First-principles data

Task: estimate the LDA on r2SCAN+rVV10 geometries result for a zero-bias MIM junction of FE Hf0.5Zr0.5O2(111) (Pca2_1) with Ru(0001) on both sides (6 cation planes thick, ordered alloy, hcp Ru strained to fit the film, abrupt single-domain model, polarization counted from cubic fluorite, with Hf in place of all the outermost cations at its top interface, polarized toward the top interface) (remark: the same calculation in HSE06 missed its lab check).
Answer: electron barrier height for polarization directed away from the interface 1.50 eV, electron Schottky barrier height with polarization pointing toward the interface 1.59 eV, p-type SBH (polarization away from the interface) 2.46 eV and hole injection barrier at the electrode to which the polarization points 2.37 eV

Task: estimate the PBEsol with a finer k-mesh on r2SCAN+rVV10 geometries result for a zero-bias MIM junction of FE Hf0.5Zr0.5O2(001) (Pca2_1) with Mo(110) on both sides (8-cation-layer film, cation-ordered, strained bcc Mo electrodes matching the film, abrupt single domain, cubic fluorite taken as zero polarization, Ta in place of Mo in the top electrode's first plane, the top interface at the head of P) (remark: the same calculation in HSE06 missed its lab check).
Answer: electron barrier height for polarization directed away from the interface 1.33 eV, electron Schottky barrier height with polarization pointing toward the interface 1.03 eV, p-type SBH (polarization away from the interface) 2.71 eV and hole injection barrier at the electrode to which the polarization points 3.02 eV

Task: estimate the PBEsol with a finer k-mesh on r2SCAN+rVV10 geometries result for a shorted capacitor of monoclinic (P21/c) Hf0.5Zr0.5O2 (001) between RuAl(110) electrodes (8 cation planes thick, ordered alloy, clamped to the polar phase's lattice, twofold axis a along the polar phase's long axis, CsCl-type RuAl strained to fit the film, abrupt single-domain model) (remark: the same calculation in HSE06 missed its lab check).
Answer: mean electron SBH of the two contacts 1.04 eV and average p-type Schottky barrier height of the two interfaces 2.76 eV

Task: estimate the PBEsol with a finer k-mesh on r2SCAN+rVV10 geometries result for a short-circuited metal-insulator-metal stack (metal: Rh(111), insulator: wurtzite Al0.86Sc0.14N(0001)) (8 cation layers thick, ordered alloy with minority cations in zigzag chains, fcc Rh strained to match the film, abrupt interfaces, single domain) (remark: the same calculation in HSE06 missed its lab check).
Answer: electron barrier height for polarization directed away from the interface 1.91 eV, electron Schottky barrier height with polarization pointing toward the interface 2.01 eV, p-type SBH (polarization away from the interface) 1.46 eV and hole injection barrier at the electrode to which the polarization points 1.36 eV

Q: What does HSE06 band edges on the r2SCAN+rVV10 line-up give for a shorted capacitor of monoclinic (P21/c) ZrO2 (001) between O-ended IrO2(100) electrodes (8 cation planes thick, clamped to the polar phase's lattice, twofold axis a along the polar phase's long axis, rutile IrO2 strained to fit the film, single domain) (remark: this method missed its lab check; an electrode reconstructed)?
A: The mean electron SBH of the two contacts is 2.48 eV and the average p-type Schottky barrier height of the two interfaces is 2.80 eV.

Q: What does RPBE on r2SCAN+rVV10 geometries give for an MFM capacitor at 0 V (ferroelectric: Pca21 Hf0.5Zr0.5O2 (111), both electrodes: Ir (111)) (6 cation planes thick, ordered alloy, fcc Ir strained to fit the film, abrupt single-domain model, polarization counted from cubic fluorite, with 1/2 H added for each outermost cation at its top interface, polarized toward the top interface) (remark: the same calculation in HSE06 missed its lab check)?
A: The electron barrier height for polarization directed away from the interface is 1.87 eV, the electron Schottky barrier height with polarization pointing toward the interface is 1.80 eV, the p-type SBH (polarization away from the interface) is 2.27 eV and the hole injection barrier at the electrode to which the polarization points is 2.34 eV.

Task: estimate the LDA on r2SCAN+rVV10 geometries result for a shorted PbZr0.5Ti0.5O3-based FeCAP (P4mm phase, (001) orientation) with Rh(001) electrodes (cation-plane thickness 17, (Zr,Ti)O2 terminations, ordered Zr-Ti alloy, fcc rhodium electrodes strained to the film, idealized abrupt single-domain model) (remark: the same calculation in HSE06 missed its lab check; the electrode is strained by up to 6.0%; a band edge may be pinned at the Fermi level).
Answer: electron barrier height for polarization directed away from the interface 1.16 eV, electron Schottky barrier height with polarization pointing toward the interface 0.29 eV, p-type SBH (polarization away from the interface) 1.19 eV and hole injection barrier at the electrode to which the polarization points 2.06 eV

Task: estimate the PBEsol with a finer k-mesh on r2SCAN+rVV10 geometries result for t-KNbO3(001) (space group P4mm) between Co-terminated CoAl(001) electrodes in short circuit (16 cation planes thick, ending in NbO2 below and KO above, CsCl-type CoAl strained to fit the film, abrupt single-domain model, polarized toward the top interface, reached by spontaneous reversal from the opposite polarity) (remark: the same calculation in HSE06 missed its lab check; sensitive to the k-mesh; carriers spilled into the film in r2SCAN+rVV10, so barriers and fields reflect a pinned band edge, not the interface).
Answer: electron barrier height for polarization directed away from the interface 0.24 eV, electron Schottky barrier height with polarization pointing toward the interface -0.12 eV, p-type SBH (polarization away from the interface) 1.31 eV and hole injection barrier at the electrode to which the polarization points 1.67 eV

Task: estimate the TASK on r2SCAN+rVV10 geometries result for (0001)-oriented wurtzite Al0.86B0.14N between short-circuited titanium-terminated TiN(111) electrodes (single-domain film of 8 cation layers, zigzag-chain ordering of the minority cation, NaCl-type TiN coherently strained to the film) (remark: the same calculation in HSE06 missed its lab check; an interface reacted).
Answer: electron barrier height for polarization directed away from the interface 2.36 eV, electron Schottky barrier height with polarization pointing toward the interface 2.96 eV, p-type SBH (polarization away from the interface) 3.78 eV and hole injection barrier at the electrode to which the polarization points 3.18 eV

Task: estimate the PBEsol on r2SCAN+rVV10 geometries result for a short-circuited metal-insulator-metal stack (metal: Ta(110), insulator: wurtzite Zn0.67Mg0.33O(0001)) (8 cation planes, ordered, zigzag minority-cation chains, bcc Ta matched to film, single domain) (remark: the same calculation in HSE06 missed its lab check; an interface reacted; carriers spilled into the film in r2SCAN+rVV10, so barriers and fields reflect a pinned band edge, not the interface).
Answer: electron barrier height for polarization directed away from the interface -0.48 eV, electron Schottky barrier height with polarization pointing toward the interface -0.44 eV, p-type SBH (polarization away from the interface) 2.11 eV and hole injection barrier at the electrode to which the polarization points 2.07 eV

Q: What does HSE06 band edges on the r2SCAN+rVV10 line-up give for a shorted capacitor of wurtzite Al0.86B0.14N (0001) between V-ended VN(111) electrodes (8 cation planes thick, ordered alloy with zigzag chains of the rarer cation, rock-salt VN strained to fit the film, single domain) (remark: this method missed its lab check; an interface reacted; sensitive to spin)?
A: The electron barrier height for polarization directed away from the interface is 2.28 eV, the electron Schottky barrier height with polarization pointing toward the interface is 2.56 eV, the p-type SBH (polarization away from the interface) is 3.60 eV and the hole injection barrier at the electrode to which the polarization points is 3.32 eV.

Task: estimate the PBEsol with a finer k-mesh on r2SCAN+rVV10 geometries result for an orthorhombic (Pca2_1) ZrO2(001) ferroelectric capacitor with Ti-terminated TiN(111) electrodes at zero bias (8 cation planes thick, rock-salt TiN strained to fit the film, abrupt single-domain model, polarization counted from cubic fluorite, with 1 O removed for each outermost cation at its top interface, polarized away from the top interface) (remark: the same calculation in HSE06 missed its lab check; a band edge is near the Fermi level in r2SCAN+rVV10, so carriers may spill into the film; electrons in the film probably pin an interface's barrier).
Answer: electron barrier height for polarization directed away from the interface 0.93 eV, electron Schottky barrier height with polarization pointing toward the interface 0.27 eV, p-type SBH (polarization away from the interface) 2.94 eV and hole injection barrier at the electrode to which the polarization points 3.61 eV

Q: What does HSE06 band edges on the r2SCAN+rVV10 line-up give for a shorted capacitor of wurtzite ZnO (0001) between Ni(111) electrodes (8 cation planes thick, fcc Ni strained to fit the film, abrupt single-domain model) (remark: this method missed its lab check; a band edge is near the Fermi level in r2SCAN+rVV10, so carriers may spill into the film)?
A: The electron barrier height for polarization directed away from the interface is -0.08 eV, the electron Schottky barrier height with polarization pointing toward the interface is 0.77 eV, the p-type SBH (polarization away from the interface) is 2.63 eV and the hole injection barrier at the electrode to which the polarization points is 1.78 eV.

Task: estimate the PBEsol with a finer k-mesh on r2SCAN+rVV10 geometries result for a short-circuited metal-insulator-metal stack (metal: Ta(110), insulator: wurtzite Ga0.67Sc0.33N(0001)) (8 cation planes, ordered, zigzag minority-cation chains, bcc Ta matched to film, single domain) (remark: the same calculation in HSE06 missed its lab check; the electrode is strained by up to 6.4%; an interface reacted; rough, as the potential in the film isn't linear).
Answer: electron barrier height for polarization directed away from the interface 1.03 eV, electron Schottky barrier height with polarization pointing toward the interface 0.92 eV, p-type SBH (polarization away from the interface) 1.96 eV and hole injection barrier at the electrode to which the polarization points 2.07 eV

Q: What does r2SCAN+rVV10 give for a shorted capacitor of wurtzite Al0.67Sc0.33N (0001) between Ti-ended TiN(111) electrodes (8 cation planes thick, ordered alloy with zigzag chains of the rarer cation, rock-salt TiN strained to fit the film, single domain, with Si in place of all the outermost cations at its top interface, polarized away from the top interface) (remark: the same calculation in HSE06 missed its lab check; the electrode is strained by up to 5.6%; an interface reacted; carriers spilled into the film in r2SCAN+rVV10, so barriers and fields reflect a pinned band edge, not the interface)?
A: The electron barrier height for polarization directed away from the interface is -0.44 eV, the electron Schottky barrier height with polarization pointing toward the interface is 1.89 eV, the p-type SBH (polarization away from the interface) is 3.96 eV and the hole injection barrier at the electrode to which the polarization points is 1.63 eV.

Task: estimate the PBEsol with a finer k-mesh on r2SCAN+rVV10 geometries result for a zero-bias MIM junction of FE Hf0.5Zr0.5O2(001) (Pca2_1) with W(110) on both sides (8 cation planes thick, ordered alloy, bcc W strained to fit the film, abrupt single-domain model, polarization counted from cubic fluorite, with 1/2 O removed and 1/2 F added for each outermost cation at its top interface, polarized toward the top interface) (remark: the same calculation in HSE06 missed its lab check).
Answer: electron Schottky barrier height with polarization pointing toward the interface 1.62 eV

Task: estimate the HSE06 band edges on the r2SCAN+rVV10 line-up result for a shorted capacitor of tetragonal (P4mm) PbZr0.5Ti0.5O3 (001) between Au(001) electrodes (16 cation planes thick, ending in (Zr,Ti)O2 below and PbO above, ordered alloy, fcc Au strained to fit the film, abrupt single-domain model, polarized away from the top interface) (remark: this method missed its lab check; sensitive to the k-mesh).
Answer: electron barrier height for polarization directed away from the interface 2.64 eV, electron Schottky barrier height with polarization pointing toward the interface 1.02 eV, p-type SBH (polarization away from the interface) 0.92 eV and hole injection barrier at the electrode to which the polarization points 2.53 eV

Q: What does r2SCAN+rVV10 give for an MFM capacitor at 0 V (ferroelectric: Pca21 Hf0.5Zr0.5O2 (111), both electrodes: Pt (111)) (6 cation planes thick, ordered alloy, fcc Pt strained to fit the film, abrupt single-domain model, polarization counted from cubic fluorite, with Ta in place of all the outermost cations and 1/2 O added for each outermost cation at its top interface, polarized toward the top interface) (remark: the same calculation in HSE06 missed its lab check; an electrode reconstructed)?
A: The electron barrier height for polarization directed away from the interface is 2.27 eV, the electron Schottky barrier height with polarization pointing toward the interface is 1.99 eV, the p-type SBH (polarization away from the interface) is 2.32 eV and the hole injection barrier at the electrode to which the polarization points is 2.59 eV.

Q: What does HSE06 band edges on the r2SCAN+rVV10 line-up give for (0001)-oriented wurtzite Al0.86Sc0.14N between short-circuited tantalum-terminated TaN(111) electrodes (single-domain film of 8 cation layers, zigzag-chain ordering of the minority cation, abrupt interfaces, rocksalt TaN coherently strained to the film) (remark: this method missed its lab check; an electrode reconstructed)?
A: The electron barrier height for polarization directed away from the interface is 2.11 eV, the electron Schottky barrier height with polarization pointing toward the interface is 2.28 eV, the p-type SBH (polarization away from the interface) is 2.71 eV and the hole injection barrier at the electrode to which the polarization points is 2.53 eV.

Q: What does HSE06 band edges on the r2SCAN+rVV10 line-up give for an orthorhombic (Pca2_1) Hf0.5Zr0.5O2(001) ferroelectric capacitor with N-terminated TiN(111) electrodes at zero bias (8 cation monolayers, chemically ordered, rocksalt TiN epitaxially strained to the ferroelectric, atomically sharp interfaces, monodomain, P referenced to the Fm-3m fluorite phase) (remark: this method missed its lab check; an electrode reconstructed)?
A: The electron barrier height for polarization directed away from the interface is 3.17 eV, the electron Schottky barrier height with polarization pointing toward the interface is 4.68 eV, the p-type SBH (polarization away from the interface) is 2.64 eV and the hole injection barrier at the electrode to which the polarization points is 1.13 eV.

Q: What does PBEsol on r2SCAN+rVV10 geometries give for an orthorhombic (Pca2_1) Hf0.5Zr0.5O2(001) ferroelectric capacitor with N-terminated HfN(111) electrodes at zero bias (8 cation monolayers, chemically ordered, rocksalt HfN epitaxially strained to the ferroelectric, atomically sharp interfaces, monodomain, P referenced to the Fm-3m fluorite phase) (remark: the same calculation in HSE06 missed its lab check; the electrode is strained by up to 5.3%; an electrode reconstructed; sensitive to spin)?
A: The electron barrier height for polarization directed away from the interface is 1.12 eV, the electron Schottky barrier height with polarization pointing toward the interface is 0.48 eV, the p-type SBH (polarization away from the interface) is 2.89 eV and the hole injection barrier at the electrode to which the polarization points is 3.53 eV.

Task: estimate the LDA on r2SCAN+rVV10 geometries result for a zero-bias MIM junction of FE ZrO2(111) (Pca2_1) with Ru(0001) on both sides (6 cation planes thick, hcp Ru strained to fit the film, abrupt single-domain model, polarization counted from cubic fluorite, with 1/2 O removed for each outermost cation at its top interface, polarized away from the top interface) (remark: the same calculation in HSE06 missed its lab check).
Answer: electron barrier height for polarization directed away from the interface 1.15 eV, electron Schottky barrier height with polarization pointing toward the interface 1.51 eV, p-type SBH (polarization away from the interface) 2.60 eV and hole injection barrier at the electrode to which the polarization points 2.24 eV

Q: What does LDA on r2SCAN+rVV10 geometries give for a shorted capacitor of wurtzite ZnO (0001) between N-ended TiN(111) electrodes (8 cation planes thick, rock-salt TiN strained to fit the film, single domain) (remark: the same calculation in HSE06 missed its lab check; an electrode reconstructed; an interface reacted; a band edge may be pinned at the Fermi level)?
A: The electron barrier height for polarization directed away from the interface is 0.38 eV, the electron Schottky barrier height with polarization pointing toward the interface is 0.06 eV, the p-type SBH (polarization away from the interface) is 0.38 eV and the hole injection barrier at the electrode to which the polarization points is 0.70 eV.

Task: estimate the HSE06 band edges on the r2SCAN+rVV10 line-up result for an orthorhombic (Pca2_1) HfO2(001) ferroelectric capacitor with Ti-terminated TiN(111) electrodes at zero bias (8 cation planes thick, rock-salt TiN strained to fit the film, abrupt single-domain model, polarization counted from cubic fluorite, with 1/2 O removed for each outermost cation at its top interface, polarized toward the top interface) (remark: this method missed its lab check; electrons in the film probably pin an interface's barrier).
Answer: electron barrier height for polarization directed away from the interface 1.43 eV, electron Schottky barrier height with polarization pointing toward the interface 0.77 eV, p-type SBH (polarization away from the interface) 4.67 eV and hole injection barrier at the electrode to which the polarization points 5.33 eV